{"formula": "Sr2PtAuN", "sg": "P4/mmm", "case": "neutral Au antisite on the Sr site, 30-atom cell, from the pure elements", "xc": "DFT (r2SCAN)", "energy of formation [eV]": 2.97}
{"formula": "Zr2PtGa2", "sg": "P4/mbm", "case": "neutral Zr antisite on the Ga site, 30-atom cell, from the pure elements", "xc": "DFT-PBEsol", "energy of formation [eV]": 2.69}
{"formula": "Mg2HfO4", "sg": "I4_1/amd", "case": "neutral Mg antisite on the Hf site, 28-atom cell, from the pure elements", "xc": "DFT (LDA)", "remark": "doubtful: it includes the strain energy of another functional's geometry", "energy of formation [eV]": 8.29}
{"formula": "La2TaN3O", "sg": "Immm", "case": "neutral N vacancy (next to 2 Ta), 35-atom cell, from the pure elements", "xc": "DFT-PBEsol", "energy of formation [eV]": 2.14}